DFT results

the reaction MoH2Cp2(g) + 7 CH3OH(g) → Mo(s) + 7 CO(g) + 10 CH4(g); ωB97M-V with measured sublimation enthalpies (remark: this method missed its lab check); ΔH_rxn(298 K): -4.13 eV
an extra V atom in amorphous TiN, relaxed from the largest voids, mean over sites; RPBE on r2SCAN geometries (remark: not checked against measurements; a learned potential made the glass); insertion energy relative to bulk V: -0.14 eV
Re_Zr in free-standing monolayer β-ZrNCl; r2SCAN+rVV10 (remark: a further charge may be stable); equilibrium charge state at midgap: 1 e
non-crystalline In–Ga–Zn oxide with [In]:[Ga]:[Zn] = 4:1:1, Ga atom (bonded to 4 O; to 5 O without the defect; 2.38 Å from the defect) at an O vacancy holding two H (charge +2; as one H on metal and a hydroxyl; the missing O was bonded to 3 In and 1 Ga; nearest metals In at 2.2 Å, In at 2.2 Å, In at 2.3 Å, Ga at 2.4 Å and In at 3.1 Å); r²SCAN (remark: not checked against measurements; a learned potential made the glass; without the cell's charged background, about 0.2 eV higher per unit of positive charge; with the core hole its sign may differ); ΔEB(Ga 1s, initial state) with respect to the pristine-film Ga average: 0.20 eV; initial-state Ga 1s core-level binding energy shift relative to the same atom in the defect-free structure: 0.29 eV
non-crystalline In–Ga–Zn oxide with [In]:[Ga]:[Zn] = 5:1:6, Zn atom (neighbours O at 1.95, 1.99, 2.04 and 2.44 Å; nearest metal Zn at 2.97 Å; 1.84 Å from the defect) at an O vacancy (charge +1; the missing O was bonded to 4 Zn; nearest metals Zn at 1.8 Å, Zn at 1.8 Å, Zn at 1.9 Å, Zn at 2.1 Å and Ga at 3.4 Å); r²SCAN (remark: a learned potential made the glass; it may ionize in a larger cell; this form is never the stable one in HSE06); local s spin magnetization inside the PAW sphere: 0.031 electrons; atomic p spin population (PAW sphere): 0.031 electrons; on-site d spin population (PAW sphere): 0.007 electrons
isolated slab with 6 metal-atom layers built from bulk P21/c HfO2 in the (010) orientation, with 3 H2O taken up on each face per 26 Å² cell; r2SCAN+rVV10 (remark: not checked against measurements; some molecules are loosely bound and turn easily; sensitive to the arrangement of H); magnitude of the vacuum-level offset between the two faces: 0.02 eV; change in ionization potential relative to the bare film (from the bulk VBM, averaged over both surfaces): -2.56 eV
Si0.5Ge0.5(100)-(2×1), with one Cl on each dimer atom, etch step (*Ge)SiCl3 → *GeCl + SiCl2(g) (SiCl2 leaving; once the site has reacted with 2 HCl), at the Si that starts bonded to Cl at 2.03, Cl at 2.03, Cl at 2.04 and Ge at 2.43 Å, whose 2.03 Å bond breaks, whose 2.43 Å bond breaks, 1.22 nm² cell; RPBE//r2SCAN+rVV10 (remark: r2SCAN+rVV10 missed its lab check on barriers; includes the strain of a crowded layer; one random arrangement of the alloy); activation energy: 1.43 eV
non-crystalline In–Ga–Zn oxide with [In]:[Ga]:[Zn] = 1:1:4, O atom (bonded to 1 In and 3 Zn; 3.73 Å from the defect) at interstitial H (charge +1; as a hydroxyl; nearest metals In at 2.5 Å, Zn at 2.5 Å, Zn at 2.5 Å, Zn at 2.7 Å and In at 2.8 Å); r²SCAN (remark: such values missed their lab check; a learned potential made the glass; includes a lasting rearrangement of the glass); ¹⁷O C_Q: 2.93 MHz; electric-field-gradient (EFG) asymmetry η: 0.18
wurtzite Al0.75Sc0.25N with Si on 6.25% of the cation sites and compensating vacancies on 2.08% of the cation sites, (0001) film at -3% biaxial strain, one quasi-random Al32Sc12Si3N48 cell, single domain; r2SCAN+rVV10 (remark: not checked against measurements); piezoelectric constant e33: 1.43 C/m2; piezoelectric constant e31: -0.74 C/m2; piezoelectric constant e15: -0.54 C/m2; substrate-clamped piezoelectric coefficient (e31,f): -1.30 C/m2
fifth intermediate in the aqueous cleavage of the Si-N bond of Si(NH2)2F-N(SiH3)2 (a cluster model of silicon nitride) by acid hydrolysis with H3O⁺, 3 further explicit waters, etchant at 1 mol/L, associative path; at this point: adduct; ωB97M-V/SMD//B3LYP-D4; Wiberg bond order between the central Si and the leaving N: 0.43; net atomic charge of the silicon centre from intrinsic atomic orbitals: 1.81 e; charge of the departing N atom in the intrinsic atomic orbital basis: -1.09 e
the gas-phase ion-pair formation e⁻ + CoCp → Co⁺ + Cp⁻ + e⁻; CCSD(T)//ωB97X-D3(BJ) (remark: not checked against measurements); thermodynamic energy threshold E_thr at 0 K: 9.06 eV
an O vacancy near the interface of amorphous HfO2 on amorphous InGa3Zn2O8, 5.0 Å into the amorphous InGa3Zn2O8 from interface 1, at a site bonded to 2 Ga + 1 Zn; HISS (remark: one site in one model; shallow levels aren't counted; includes a wider rearrangement of the stack; a lower structure may be missing); q for E_VBM ≤ EF ≤ E_CBM in a-InGa3Zn2O8: 2 e
non-crystalline In–Ga–Zn oxide with [In]:[Ga]:[Zn] = 5:1:3, O atom (bonded to 2 In and 2 Zn at 1.98 to 2.38 Å), defect-free, quenched sample 1; r2SCAN with semicore states (remark: such values missed their lab check; a learned potential made the glass); ¹⁷O C_Q: 5.40 MHz
InGaZnO4 in the amorphous state, O atom (bonded to 4 Zn; 2.43 Å from the defect) at an O vacancy (charge 0; the missing O was bonded to 1 In, 1 Ga and 2 Zn; nearest metals Zn at 1.5 Å, Ga at 2.0 Å, Zn at 2.3 Å, In at 2.9 Å and Ga at 3.3 Å); HSE06 on r2SCAN geometries (remark: such values missed their lab check; a learned potential made the glass); ¹⁷O C_Q: -1.66 MHz
amorphous oxide of Ga and Zn in the atomic ratio 5:1, O atom (bonded to 3 Ga; to 2 Ga and 1 Zn without the defect; 3.12 Å from the defect) at an O vacancy (charge 0; the missing O was bonded to 3 Ga; nearest metals Ga at 1.6 Å, Ga at 1.6 Å, Ga at 2.3 Å, Ga at 3.3 Å and Ga at 3.7 Å); LAK on r2SCAN geometries (remark: such values missed their lab check; a learned potential made the glass; the sign means little, as η is near 1); ¹⁷O C_Q: 4.07 MHz
the second transition state in the aqueous cleavage of the Ge-F bond of [GeF4-F]⁻ by water, 3 further explicit waters, in pure water, associative path; at this point: H transfer; B3LYP-D4/C-PCM; distance between the central Ge and the leaving F: 1.852 Å; unsigned wavenumber of the imaginary mode: 421 cm-1